Simulation summary

compound  symmetry  case  functional  remark  magnetic moment per atom [μ_B/atom]  lab value
Ni₂Ag₃  R-3m  -  rev-vdW-DF2  -  0.07  -
LaMn₂GeSi  I4mm  -  vdW-DF  -  0.82  -
Sr₆AlFeO₂  Fm-3m  uniaxial strain ε = -1.5% along [111]  PBEsol  -  0.19  -
L21 TaCo₂Ga  -  -2.4% equibiaxial strain in (001)  PBEsol+SOC  -  0.41  -
L21 TiCo₂Al  -  -  HSE06  doubtful  0.25  saturation moment per atom = 0.175 μB (L2_1)
PdNiCuSi  I-4m2  on the lattice of PdNiCuGa  LDA  -  0.00  -
HfRh₂Fe  P4/mmm  -  SCAN  not the ground state  0.95  -
V₂HfWS₈  Pmm2  -  HISS  -  0.17  -
TiTa₂CN₂  P3m1  lattice parameters set to TiW₂CN₂ values  PBEsol  -  0.08  -
CoNiIr₄  P4/mmm  -  r2SCAN+rVV10  -  0.24  -
NaRhF₆  R-3  -  PBEsol  -  0.25  -
MnO  Cmc2₁  -2% equibiaxial strain in (001)  r2SCAN+rVV10  -  0.00  -
Ta₅Fe  P4/mmm  -1.2% equibiaxial strain in (100)  HSEsol  -  0.07  -
PbMoF₆  R-3  -  optB86b-vdW  -  0.25  -
Sc₃CoNi₂  P4/mmm  -  LDA  -  0.00  -
Co₅Al  Amm2  -  HSE06  doubtful: it relaxed to a cell whose proportions differ from the given one's by over 8%  1.60  -